Calculated properties

ordered Hf0.5Zr0.5O2 (Pmn21), neutral Hf_{Zr} defect, 24-atom simulation cell, with respect to the elemental phases
functional: MACE-MPA-0 (machine-learned potential)
ΔEf: -0.70 eV

MoSSe (P-6m2), neutral Mo-on-S antisite, under +2% of biaxial strain in the (0001) plane, 24-atom cell, from the pure elements
functional: PBE+D2
remark: doubtful: it includes the strain energy of another functional's geometry
ΔEf: 5.11 eV

α-Ge3N4, neutral Va_{Ge} defect (site 2 of 2), 28-atom host supercell, N-rich regime
functional: GGA-PBE
ΔEf: 8.92 eV

Zr3SiO8 (Cmmm), neutral Va_{Zr} defect (site 1 of 2), 24-atom simulation cell, with respect to the elemental phases
functional: SevenNet-0 (machine-learned potential)
ΔEf: 13.72 eV

Hf4ZrNbN6 (P3m1), neutral Va_{Hf} defect (site 4 of 4), 36-atom simulation cell, with respect to the elemental phases
functional: PET-OMAD-S (machine-learned potential)
ΔEf: 2.53 eV

CsOs2O6 (I41/amd), neutral Cs vacancy, 36-atom cell, from the pure elements
functional: GGA-PBE
remark: doubtful: it includes the strain energy of another functional's geometry
ΔEf: 3.30 eV

rock-salt TaC, neutral H_{i} defect, 32-atom host supercell, Ta-rich regime
functional: GGA-PBE
ΔEf: 2.04 eV

ordered In0.8Ga0.2P0.6As0.4 (Cm), neutral Ga_{In} defect (site 1 of 4), 30-atom simulation cell, with respect to the elemental phases
functional: MACE-MPA-0 (machine-learned potential)
ΔEf: -0.22 eV